* K2 Ni3 Te4 in No. 69: r2SCAN+rVV10 shifted to the HSE06 gap long-wavelength index of refraction 3.00, optical dielectric constant 9.01, 589 nm refractive index 3.85, optical birefringence (λ → ∞) 0.104, refractive-index anisotropy at 589 nm 0.392, optical absorption edge at 1 μm⁻¹ (direct transitions only) 1.58 eV
* Ce1 I6 In2 Rb1 in No. 146: r2SCAN+U shifted to the HSE06 gap optical absorption edge at 1 μm⁻¹ (direct transitions only) 3.35 eV, theoretical energy difference ΔE (absorption onset minus band gap) 0.38 eV, optical absorption edge at 10 μm⁻¹ (direct transitions only) 4.52 eV, direct absorption coefficient at 589 nm 0.00 per μm, ideal solar cell efficiency η (thickness L = 0.5 μm, direct absorption) 1.2 %
* YMn6As4 in P-6m2: DFT-r2SCAN average volume per atom 16.8 Å³ per atom
* Ir1 Pt2 Rh1 in No. 129: DFT-r2SCAN average atomic basin volume of rhodium from Bader analysis 13.1 Å³, average atomic basin volume of iridium from Bader analysis 14.4 Å³, average atomic basin volume of platinum from Bader analysis 15.5 Å³
* Ba1 Cu1 Ga2 Zn1 in No. 119: DFT-r2SCAN plasma energy ħω_p 4.71 eV, root-mean-square Fermi velocity 5.47 ×10⁵ m/s, ρλ 14.3 ×10⁻¹⁶ Ω m², lowest plasma frequency ωp 4.67 eV, ωp,max 4.78 eV, resistivity scaling figure of merit ρλ for the best axis 13.3 ×10⁻¹⁶ Ω m²
* Cl9 Cs3 Hg2 Pb1 in No. 164: r2SCAN+rVV10 minimum mercury–chlorine bond distance d_min 2.64 Å, minimum lead–chlorine bond distance d_min 2.79 Å, minimum cesium–chlorine bond distance d_min 3.77 Å
* As2 Pd1 Y2 in No. 186: DFT-r2SCAN ρλ product along the least favorable axis 121 ×10⁻¹⁶ Ω m²
* Fe1 Mn2 Zr3 in No. 123: DFT-r2SCAN CIELAB lightness L* 73, colour parameter a* 2, yellowness (b*) 0.00, chroma C* 2
* Sm2Cu2In in P4/mbm: DFT-r2SCAN volume-normalized absorption cross section of a small nanosphere in water (400–700 nm) 17 μm²/μm³, volume-normalized absorption cross section of a small nanosphere in water (700–1350 nm) 6.7 μm²/μm³
* Gd5 O12 Tc2 in No. 12: DFT-r2SCAN average atomic basin volume of gadolinium from Bader analysis 14.6 Å³, average atomic basin volume of technetium from Bader analysis 9.8 Å³, average atomic basin volume of oxygen from Bader analysis 13.7 Å³
* Fe2NiPt3 in Cmmm: DFT-r2SCAN plasma energy ħω_p 5.69 eV, root-mean-square Fermi velocity 4.74 ×10⁵ m/s, ρλ 11.0 ×10⁻¹⁶ Ω m², lowest plasma frequency ωp 5.54 eV, ωp,max 5.89 eV, resistivity scaling figure of merit ρλ for the best axis 9.09 ×10⁻¹⁶ Ω m²
* Cu1 Eu1 Gd1 O4 in No. 107: DFT-r2SCAN average volume per atom 12.8 Å³ per atom
* Rb4Fe3F12 in C2/m: r2SCAN+U energy above the convex hull 2 meV atom⁻¹, ρ_calc 4.28 g/cm³
* C3 Ga1 Hf4 in No. 194: DFT-r2SCAN CIELAB lightness L* 76, colour parameter a* 2, yellowness (b*) 6, chroma C* 7
* Mn2IrGe in P4/mmm: DFT-r2SCAN Ge 4p PDOS per atom integrated over occupied states 3.2, EF-referenced center of mass of the occupied Ge 4p partial DOS -4.47 eV
* C₁₈H₂₄CuN₁₂O₁₀V₂ in No. 2: r2SCAN+rVV10 average Cu Bader charge 1.20 e, average V Bader charge 2.18 e, average C Bader charge 0.62 e, average O Bader charge -0.64 e, average N Bader charge -1.33 e, average H Bader charge 0.23 e